Computed values

At the r2SCAN level, Ba2O6PbPu [No. 225] shows a computed band gap of 0.59 eV.